First-principles data

Task: estimate the PBEsol+DMFT result for tetragonal NbAu$_{4}$ [I4/m].
Answer: max. long-lived d moment (PM state) 0.467 Bohr magnetons, maximum equal-time d-shell moment 1.844 Bohr magnetons and m*/m$_{band}$ 1.238

Q: What does PBEsol give for rhombohedral MgPbSSe [R3m]?
A: The lowest zone-center optical phonon frequency (negative if imaginary) is 74.25 1/cm.

Task: estimate the evGW@r2SCAN result for triclinic C$_{3}$H$_{5}$NTe$_{2}$ [P$\bar{1}$] (at 4 GPa).
Answer: theoretical smallest direct gap 3.014 eV

Q: What does r2SCAN+rVV10 give for rhombohedral PtNiF$_{2}$ [R$\bar{3}$m] (+3.6% biaxial strain in the (0001) plane)?
A: The density of states within about 0.2 eV of the Fermi energy is 0.713 states/eV per atom, the average electron speed at the Fermi level is 2.746 10⁵ m/s, the spin polarisation of the electronic states near the Fermi level is 2.82 %, the largest local magnetic moment (spin contribution) is 1.713 Bohr magnetons, the strain energy is 23.46 meV per atom and the mean biaxial stress (tension positive) is 7.178 GPa.

Task: estimate the MACE-MPA-0 (machine-learned potential) result for tetragonal LiFeP [P4/nmm] (at 1.5 GPa).
Answer: cell volume per atom 13.0 Å3/atom

Q: What does r²SCAN give for trigonal Li$_{3}$AcAs$_{2}$ [P$\bar{3}$m1]?
A: The a-axis length is 4.427 angstrom, the lattice parameter c is 7.261 angstrom, the density ρ is 5.358 g/cm³ and the avg. NN distance r$_{NN}$ is 2.759 angstrom.

Q: What does PBEsol give for Hf2ZrTiN4 [Pmmm]?
A: The density of states within about 0.2 eV of the Fermi energy is 0.355 states/eV per atom, the Voigt–Reuss–Hill shear modulus is 172.0 GPa, the Young's modulus (Voigt–Reuss–Hill average) is 428.1 GPa, the ν$_{VRH}$ is 0.245, the longitudinal wave velocity of the polycrystalline aggregate is 6.999 km s⁻¹ and the aggregate shear-wave velocity V$_{S}$ is 4.069 km s⁻¹.

Q: What does LDA (VWN) give for trigonal Ta$_{2}$WMoN$_{4}$ [P3m1]?
A: The density of states within about 0.2 eV of the Fermi energy is 0.308 states/eV per atom.